Relaxed structures from a DFT study of W on Si's site at the 30° Shockley partial in Si (Fd-3m)

They can include metastable forms and reference structures, such as a clean host or a free molecule. Learned potentials proposed many of the starting structures, and made any amorphous part.

The defect in the dipole's cell (Si575W, charge -2), relaxed in r2SCAN:
576
Lattice="20.5541 -18.8822 0.9265 19.5229 18.8822 -0.7957 0 0 15.3992" pbc="T T T"
Si 11.999 9.015 -0.339
Si 27.573 9.834 -0.258
Si 16.509 5.881 -0.165
Si 25.396 6.672 -0.17
Si 18.712 9.02 -0.151
Si 25.37 9.022 -0.182
Si 14.248 9.775 -0.242
Si 14.274 12.128 -0.237
Si 16.562 3.526 -0.093
Si 23.248 3.527 -0.069
Si 23.187 5.881 -0.126
Si 18.735 6.664 -0.131
Si 20.936 9.805 -0.14
Si 20.94 12.162 -0.112
Si 16.502 12.943 -0.139
Si 23.159 12.949 -0.132
Si 16.558 15.301 -0.058
Si 23.19 15.306 -0.066
Si 21.039 2.738 -0.049
Si 18.787 16.105 -0.024
Si 12.385 -0.411 0.142
Si 14.56 0.387 0.065
Si 21.146 0.384 0.059
Si 25.792 -2.745 0.242
Si 12.43 -2.777 0.268
Si 10.294 -6.028 0.443
Si 10.289 -3.721 0.44
Si 30.324 -3.489 0.405
Si 30.323 -5.869 0.476
Si 8.052 -6.718 0.559
Si 5.874 -2.772 0.674
Si 32.595 -2.806 0.719
Si 5.941 -0.392 0.852
Si 3.772 0.404 0.951
Si 39.404 -0.405 1.136
Si 4.052 2.759 1.172
Si 6.323 3.524 1.246
Si 37.155 0.358 1.285
Si 6.373 5.887 1.318
Si 33.068 -0.599 1.471
Si 33.155 5.908 1.525
Si 8.624 6.637 1.511
Si 33.18 3.564 1.564
Si 28.712 6.732 1.616
Si 28.695 9.066 1.636
Si 10.876 9.821 1.559
Si 9.183 -0.621 1.721
Si 10.953 2.691 1.677
Si 30.968 2.869 1.676
Si 13.142 5.874 1.67
Si 26.521 5.899 1.742
Si 15.376 6.659 1.744
Si 15.365 9.019 1.713
Si 13.18 3.512 1.756
Si 26.576 3.545 1.797
Si 19.854 5.878 1.804
Si 22.072 6.662 1.799
Si 22.045 9.016 1.783
Si 17.595 9.806 1.77
Si 24.261 9.8 1.752
Si 24.257 12.149 1.775
Si 17.606 12.166 1.795
Si 19.835 12.953 1.82
Si 24.518 0.388 1.941
Si 17.694 2.741 1.856
Si 24.378 2.743 1.854
Si 19.913 3.523 1.864
Si 19.879 15.311 1.891
Si 22.105 16.104 1.881
Si 15.612 -0.4 2.039
Si 22.307 -0.4 1.973
Si 29.05 -0.369 2.008
Si 11.248 0.366 2.038
Si 17.82 0.389 1.999
Si 20.141 -15.342 2.107
Si 20.2 -3.535 2.109
Si 15.739 -2.753 2.127
Si 22.42 -2.754 2.111
Si 17.905 -16.15 2.164
Si 20.222 -12.982 2.171
Si 15.826 -12.164 2.233
Si 22.455 -12.189 2.176
Si 15.832 -9.815 2.245
Si 22.489 -9.827 2.2
Si 18.045 -9.029 2.202
Si 24.724 -9.043 2.24
Si 18.03 -6.675 2.183
Si 24.728 -6.678 2.215
Si 13.58 -5.902 2.248
Si 20.248 -5.891 2.169
Si 13.538 -3.55 2.195
Si 26.942 -3.518 2.2
Si 26.961 -5.887 2.286
Si 9.172 -2.881 2.332
Si 29.18 -2.718 2.287
Si 29.202 -9.866 2.39
Si 11.397 -9.057 2.361
Si 11.383 -6.72 2.378
Si 31.45 -6.688 2.437
Si 31.153 0.644 2.418
Si 6.945 -5.953 2.504
Si 6.962 -3.614 2.548
Si 33.712 -5.993 2.598
Si 33.799 -3.67 2.574
Si 7.247 0.365 2.7
Si 35.994 -2.752 2.765
Si 2.691 -0.409 2.863
Si 0.494 0.389 2.92
Si 35.761 -0.381 3.143
Si 7.474 2.704 3.153
Si 36.264 3.489 3.298
Si 34.088 2.454 3.444
Si 32.041 6.728 3.445
Si 9.748 3.429 3.534
Si 29.818 3.737 3.544
Si 9.756 5.82 3.471
Si 29.799 6.043 3.548
Si 12 9.023 3.516
Si 11.993 6.644 3.568
Si 14.242 9.801 3.629
Si 27.59 9.816 3.592
Si 14.259 12.166 3.637
Si 14.327 2.733 3.723
Si 27.689 2.771 3.718
Si 16.504 5.879 3.689
Si 23.197 5.881 3.721
Si 18.731 6.662 3.72
Si 25.408 6.674 3.675
Si 18.712 9.02 3.699
Si 25.378 9.025 3.667
Si 20.937 9.807 3.71
Si 20.945 12.165 3.735
Si 16.492 12.965 3.716
Si 23.168 12.951 3.715
W 33.285 0.017 3.835
Si 27.771 0.405 3.834
Si 21.047 2.74 3.797
Si 16.555 3.521 3.76
Si 23.256 3.526 3.775
Si 16.529 15.329 3.769
Si 23.211 15.31 3.778
Si 18.77 16.109 3.822
Si 18.979 -0.396 3.915
Si 25.587 -0.393 3.903
Si 14.45 0.384 3.947
Si 21.187 0.387 3.894
Si 21.256 -16.124 4.012
Si 23.501 -15.327 4.029
Si 19.076 -2.75 4.023
Si 12.233 -0.428 4.048
Si 16.881 -13.02 4.138
Si 23.572 -12.967 4.1
Si 19.103 -12.203 4.101
Si 19.141 -9.837 4.123
Si 21.367 -9.044 4.12
Si 21.364 -6.683 4.101
Si 16.916 -5.889 4.108
Si 23.592 -5.899 4.124
Si 16.865 -3.537 4.052
Si 23.556 -3.539 4.056
Si 12.423 -2.773 4.126
Si 25.78 -2.744 4.089
Si 25.816 -12.19 4.16
Si 25.853 -9.821 4.177
Si 14.723 -9.023 4.175
Si 14.704 -6.676 4.162
Si 28.12 -6.654 4.234
Si 30.458 -3.435 4.222
Si 12.517 -9.826 4.256
Si 28.094 -9.037 4.286
Si 10.251 -5.91 4.3
Si 30.358 -5.825 4.323
Si 10.23 -3.549 4.304
Si 32.742 -2.56 4.332
Si 8.051 -6.721 4.411
Si 5.915 -2.791 4.515
Si 6.117 -0.429 4.639
Si 3.904 0.389 4.748
Si 30.989 0.775 4.822
Si 39.417 -0.402 4.937
Si 37.197 0.38 4.958
Si 4.074 2.753 5.007
Si 6.34 3.518 5.078
Si 6.387 5.887 5.157
Si 33.149 3.667 5.273
Si 30.929 3.002 5.437
Si 33.142 5.989 5.36
Si 8.634 6.647 5.355
Si 10.886 9.85 5.41
Si 10.926 2.678 5.543
Si 13.134 5.864 5.524
Si 28.71 6.73 5.517
Si 28.696 9.065 5.514
Si 13.165 3.497 5.611
Si 26.568 3.545 5.641
Si 26.516 5.899 5.599
Si 15.37 6.655 5.598
Si 22.075 6.662 5.644
Si 15.363 9.018 5.566
Si 22.045 9.015 5.631
Si 17.595 9.807 5.618
Si 24.261 9.798 5.601
Si 24.253 12.147 5.629
Si 17.608 12.169 5.636
Si 29.046 -0.312 5.709
Si 17.7 2.741 5.702
Si 24.37 2.744 5.709
Si 19.917 3.524 5.71
Si 19.858 5.878 5.651
Si 19.838 12.955 5.665
Si 19.882 15.315 5.728
Si 22.112 16.108 5.719
Si 15.645 -0.402 5.845
Si 22.284 -0.4 5.848
Si 17.845 0.389 5.82
Si 24.486 0.39 5.823
Si 20.151 -15.329 5.947
Si 17.921 -16.136 5.961
Si 20.228 -12.97 6.012
Si 22.459 -12.177 6.023
Si 22.495 -9.816 6.047
Si 18.03 -6.668 6.035
Si 20.248 -5.888 6.019
Si 13.544 -3.554 6.044
Si 20.2 -3.534 5.96
Si 26.988 -3.49 6.031
Si 15.744 -2.755 5.969
Si 22.418 -2.754 5.961
Si 32.316 -0.796 5.975
Si 11.093 0.347 5.99
Si 15.83 -12.14 6.066
Si 15.835 -9.796 6.092
Si 18.049 -9.019 6.05
Si 24.731 -9.03 6.089
Si 24.74 -6.663 6.061
Si 13.585 -5.906 6.091
Si 26.977 -5.864 6.126
Si 29.246 -2.66 6.073
Si 29.213 -9.85 6.237
Si 11.398 -9.062 6.188
Si 11.386 -6.726 6.181
Si 31.462 -6.648 6.287
Si 9.146 -2.871 6.311
Si 6.94 -5.956 6.358
Si 33.695 -5.848 6.449
Si 6.944 -3.619 6.426
Si 33.715 -3.454 6.407
Si 35.984 -2.748 6.636
Si 2.74 -0.402 6.653
Si 0.536 0.396 6.71
Si 7.085 0.394 6.651
Si 36.174 -0.39 6.926
Si 9.139 -0.618 6.965
Si 34.019 0.534 7.023
Si 7.445 2.724 7.021
Si 34.158 2.871 7.208
Si 9.75 5.83 7.323
Si 32.036 6.739 7.307
Si 9.733 3.442 7.388
Si 29.839 3.595 7.431
Si 29.831 5.945 7.42
Si 11.991 6.651 7.416
Si 12.001 9.032 7.36
Si 27.576 9.83 7.444
Si 16.511 5.88 7.536
Si 25.398 6.67 7.529
Si 18.714 9.023 7.548
Si 25.372 9.02 7.518
Si 14.235 9.832 7.465
Si 14.251 12.21 7.463
Si 27.878 0.423 7.643
Si 14.341 2.732 7.569
Si 21.039 2.737 7.648
Si 27.669 2.77 7.573
Si 16.564 3.525 7.608
Si 23.248 3.527 7.627
Si 23.188 5.88 7.573
Si 18.737 6.664 7.568
Si 20.938 9.806 7.559
Si 20.94 12.165 7.585
Si 16.5 12.966 7.559
Si 23.16 12.95 7.566
Si 16.549 15.328 7.624
Si 23.189 15.308 7.63
Si 25.667 -0.391 7.733
Si 18.793 16.11 7.671
Si 21.271 -16.12 7.845
Si 12.385 -0.412 7.843
Si 18.939 -0.4 7.775
Si 14.561 0.386 7.767
Si 21.147 0.384 7.754
Si 16.872 -15.297 7.915
Si 23.516 -15.328 7.866
Si 23.579 -12.967 7.94
Si 19.138 -12.165 7.947
Si 21.375 -6.67 7.949
Si 16.857 -3.536 7.904
Si 23.57 -3.53 7.899
Si 19.068 -2.753 7.873
Si 25.803 -2.744 7.922
Si 16.918 -12.945 7.977
Si 25.823 -12.193 8.002
Si 19.158 -9.81 7.97
Si 25.855 -9.822 8.023
Si 14.717 -9.027 8.028
Si 21.382 -9.027 7.969
Si 14.694 -6.678 8.016
Si 16.906 -5.889 7.959
Si 23.602 -5.889 7.97
Si 12.43 -2.779 7.969
Si 12.499 -9.803 8.118
Si 28.095 -9.034 8.133
Si 28.112 -6.65 8.082
Si 10.295 -6.031 8.145
Si 10.289 -3.723 8.142
Si 30.372 -3.418 8.09
Si 30.347 -5.816 8.176
Si 8.053 -6.721 8.261
Si 5.874 -2.772 8.371
Si 32.629 -2.635 8.379
Si 5.937 -0.39 8.544
Si 3.768 0.409 8.638
Si 39.537 -0.404 8.777
Si 37.348 0.405 8.832
Si 4.055 2.763 8.866
Si 6.326 3.528 8.943
Si 32.894 -0.322 8.981
Si 6.378 5.894 9.015
Si 33.128 3.631 9.19
Si 33.138 5.966 9.215
Si 8.629 6.649 9.209
Si 28.705 6.74 9.338
Si 28.693 9.074 9.35
Si 10.886 9.845 9.258
Si 9.177 -0.621 9.424
Si 10.952 2.692 9.377
Si 30.92 2.89 9.377
Si 13.143 5.876 9.367
Si 26.516 5.9 9.448
Si 15.375 6.667 9.438
Si 15.361 9.031 9.402
Si 13.18 3.512 9.454
Si 26.562 3.545 9.502
Si 19.857 5.876 9.503
Si 22.074 6.661 9.499
Si 22.047 9.016 9.483
Si 17.594 9.811 9.466
Si 24.263 9.8 9.452
Si 17.605 12.172 9.488
Si 24.257 12.15 9.475
Si 19.836 12.955 9.518
Si 28.87 -0.37 9.648
Si 24.504 0.389 9.64
Si 17.698 2.736 9.555
Si 24.366 2.744 9.557
Si 19.916 3.521 9.563
Si 19.881 15.314 9.589
Si 22.108 16.107 9.58
Si 15.616 -0.401 9.74
Si 22.298 -0.4 9.675
Si 11.244 0.366 9.738
Si 17.826 0.385 9.7
Si 17.957 -16.108 9.815
Si 20.184 -15.32 9.791
Si 20.202 -3.535 9.806
Si 15.74 -2.755 9.828
Si 22.423 -2.754 9.805
Si 20.241 -12.962 9.86
Si 15.831 -12.152 9.924
Si 22.471 -12.179 9.871
Si 15.832 -9.804 9.943
Si 22.496 -9.818 9.896
Si 18.049 -9.023 9.899
Si 24.729 -9.038 9.937
Si 18.03 -6.671 9.882
Si 24.728 -6.675 9.912
Si 20.249 -5.889 9.866
Si 13.539 -3.55 9.896
Si 26.936 -3.521 9.895
Si 13.581 -5.902 9.951
Si 26.96 -5.886 9.981
Si 9.171 -2.881 10.032
Si 29.164 -2.704 9.961
Si 30.936 0.621 9.964
Si 29.21 -9.849 10.087
Si 11.396 -9.054 10.072
Si 11.383 -6.718 10.084
Si 31.465 -6.652 10.132
Si 6.945 -5.952 10.204
Si 6.96 -3.613 10.248
Si 33.708 -5.878 10.316
Si 33.744 -3.503 10.332
Si 7.235 0.365 10.402
Si 36.014 -2.767 10.494
Si 2.707 -0.406 10.563
Si 0.518 0.397 10.622
Si 36.292 -0.414 10.759
Si 34.137 0.398 10.895
Si 7.469 2.704 10.852
Si 34.209 2.775 11.065
Si 9.745 3.429 11.232
Si 9.754 5.821 11.168
Si 32.041 6.721 11.163
Si 11.999 9.023 11.209
Si 29.81 3.721 11.271
Si 29.799 6.031 11.265
Si 11.992 6.643 11.264
Si 14.24 9.806 11.316
Si 27.588 9.822 11.3
Si 14.258 12.175 11.322
Si 14.328 2.732 11.421
Si 27.674 2.769 11.426
Si 16.506 5.875 11.379
Si 23.197 5.88 11.425
Si 18.732 6.661 11.416
Si 25.407 6.674 11.383
Si 18.713 9.019 11.394
Si 25.377 9.025 11.37
Si 20.936 9.807 11.408
Si 20.944 12.167 11.434
Si 16.498 12.953 11.419
Si 23.167 12.953 11.415
Si 21.046 2.738 11.501
Si 16.557 3.518 11.455
Si 23.255 3.524 11.482
Si 16.544 15.314 11.495
Si 23.212 15.312 11.478
Si 18.785 16.104 11.532
Si 18.984 -0.397 11.62
Si 25.558 -0.397 11.613
Si 14.45 0.383 11.645
Si 21.194 0.386 11.604
Si 27.733 0.4 11.55
Si 21.267 -16.117 11.71
Si 23.51 -15.325 11.728
Si 19.078 -2.751 11.723
Si 12.233 -0.428 11.747
Si 16.89 -15.31 11.775
Si 16.923 -12.955 11.833
Si 23.575 -12.965 11.8
Si 19.142 -12.172 11.798
Si 19.155 -9.815 11.822
Si 21.378 -9.033 11.819
Si 21.366 -6.676 11.8
Si 16.917 -5.891 11.809
Si 23.592 -5.898 11.822
Si 16.867 -3.539 11.752
Si 23.55 -3.54 11.754
Si 12.423 -2.773 11.826
Si 25.771 -2.748 11.786
Si 25.818 -12.19 11.859
Si 25.851 -9.822 11.877
Si 14.724 -9.027 11.88
Si 14.705 -6.678 11.864
Si 28.106 -6.661 11.933
Si 12.518 -9.83 11.968
Si 28.092 -9.042 11.986
Si 10.251 -5.909 12.005
Si 30.345 -5.843 12.022
Si 10.23 -3.549 12.005
Si 30.365 -3.453 11.953
Si 8.049 -6.716 12.115
Si 5.914 -2.789 12.215
Si 32.651 -2.733 12.287
Si 6.104 -0.427 12.347
Si 30.966 0.609 12.427
Si 3.885 0.388 12.468
Si 39.487 -0.41 12.671
Si 37.3 0.39 12.747
Si 4.067 2.752 12.714
Si 33.001 -0.419 12.791
Si 6.335 3.514 12.78
Si 6.381 5.882 12.859
Si 33.153 3.597 13.024
Si 30.948 2.86 13.1
Si 33.15 5.938 13.065
Si 8.63 6.638 13.055
Si 10.881 9.83 13.108
Si 10.924 2.677 13.241
Si 13.133 5.861 13.219
Si 28.714 6.725 13.228
Si 15.368 9.002 13.248
Si 28.698 9.062 13.217
Si 13.164 3.495 13.308
Si 19.855 5.879 13.35
Si 26.519 5.896 13.306
Si 15.372 6.644 13.286
Si 22.072 6.662 13.345
Si 22.043 9.015 13.331
Si 17.597 9.797 13.314
Si 24.258 9.799 13.301
Si 24.251 12.148 13.329
Si 17.612 12.157 13.339
Si 29.021 -0.355 13.408
Si 17.698 2.741 13.401
Si 24.373 2.742 13.416
Si 19.916 3.524 13.411
Si 26.572 3.54 13.357
Si 19.839 12.953 13.368
Si 19.89 15.313 13.439
Si 22.116 16.107 13.424
Si 15.645 -0.402 13.544
Si 17.845 0.389 13.521
Si 22.296 -0.4 13.563
Si 24.505 0.388 13.553
Si 17.948 -16.122 13.688
Si 20.174 -15.326 13.655
Si 20.234 -12.967 13.718
Si 22.464 -12.179 13.726
Si 22.493 -9.818 13.749
Si 18.028 -6.674 13.737
Si 20.247 -5.891 13.721
Si 13.545 -3.555 13.744
Si 20.198 -3.536 13.662
Si 26.938 -3.515 13.744
Si 15.744 -2.755 13.669
Si 22.418 -2.755 13.664
Si 11.092 0.347 13.688
Si 15.834 -12.161 13.777
Si 15.832 -9.811 13.796
Si 18.048 -9.028 13.753
Si 24.726 -9.038 13.79
Si 24.728 -6.673 13.762
Si 13.586 -5.907 13.793
Si 26.962 -5.885 13.83
Si 29.173 -2.701 13.806
Si 29.205 -9.862 13.938
Si 11.4 -9.067 13.897
Si 11.387 -6.729 13.884
Si 31.454 -6.672 13.987
Si 9.145 -2.869 14.01
Si 6.937 -5.951 14.059
Si 6.943 -3.615 14.127
Si 33.706 -5.927 14.169
Si 33.743 -3.566 14.215
Si 35.996 -2.774 14.358
Si 2.718 -0.403 14.388
Si 7.084 0.392 14.354
Si 0.501 0.387 14.483
Si 9.139 -0.617 14.663
Si 36.157 -0.41 14.662
Si 7.443 2.721 14.723
Si 33.947 0.364 14.849
Si 34.152 2.742 14.95
Si 9.747 5.823 15.023
Si 32.052 6.701 15.017
Si 9.731 3.436 15.088
Si 29.888 3.539 15.117
Si 29.85 5.902 15.106
Si 11.988 6.639 15.115
Si 14.339 2.733 15.268
Si 27.7 2.758 15.276
Si 27.967 0.417 15.401
Si 18.937 -0.399 15.477
Si 25.725 -0.389 15.458
Si 21.258 -16.127 15.569
Si 16.851 -15.346 15.643
Si 23.505 -15.336 15.575
Si 23.57 -12.976 15.648
Si 16.856 -3.538 15.604
Si 23.561 -3.532 15.605
Si 19.067 -2.753 15.575
Si 16.906 -12.981 15.691
Si 19.126 -12.185 15.653
Si 25.815 -12.205 15.705
Si 19.151 -9.825 15.674
Si 25.844 -9.836 15.725
Si 14.717 -9.035 15.731
Si 21.376 -9.036 15.672
Si 14.693 -6.684 15.716
Si 21.371 -6.676 15.651
Si 16.905 -5.893 15.661
Si 23.599 -5.892 15.674
Si 12.506 -9.83 15.817
Si 28.082 -9.058 15.836
Si 28.091 -6.68 15.785
